First-principles data

Q: What does derived from HSE06, and from the study of a defect (r2SCAN+rVV10, against HSE06's band edges) give for the Ag_{Cd} defect in hexagonal CdTe?
A: The formation energy ΔEf of the ionised Ag dopant at the VB maximum is 1.07 eV.